DFT results

pristine AlN(10-10), ordered monolayer of the thiol C7H8S (R-SH → RS* + H*, R = benzyl, H* on a surface anion), packing density 3.24 molecules/nm², 1 per supercell
functional: rev-vdW-DF2
mean number of surface anchoring bonds: 2 per molecule
mean d(S_mol–Al_surf): 2.46 angstrom

bare SnO2(110) in the rutile structure, ordered monolayer of the thiol C6HF5S (R-SH → RS* + H*, R = pentafluorophenyl, H* on a surface anion), packing density 2.33 molecules/nm², 1 per supercell
functional: rev-vdW-DF2
remark: sensitive to the slab's thickness
mean number of surface anchoring bonds: 1 per molecule
S(molecule)–Sn(surface) bond length: 2.52 angstrom

clean Ni(111) single-crystal surface, ordered monolayer of the carboxylic acid C3H6O2 (R-COOH → RCOO* + ½ H2, R = ethyl), packing density 5.5 molecules/nm², 2 per supercell
functional: rev-vdW-DF2
mean number of surface anchoring bonds: 2 per molecule
mean d(O_mol–Ni_surf): 1.95 angstrom

clean Ta(110) single-crystal surface, ordered monolayer of the phosphonic acid C12H11O3P (R-PO(OH)2 → RPO3H* + ½ H2, R = biphenyl-4-yl), packing density 4.35 molecules/nm², 2 per supercell
functional: rev-vdW-DF2
mean number of surface anchoring bonds: 3 per molecule
mean d(O_mol–Ta_surf): 2.30 angstrom